First-principles data

Formula & Space group & Method & Remark & Energy of mixing from Ba3RuSb2O6 and Sr3RuSb2O6 in the P-3m1 structure [meV/atom] \\
\hline
Ba2 O6 Ru1 Sb2 Sr1 & P-3m1 & HSE06 & doubtful: it includes the strain energy of another functional's geometry & -6.121 \\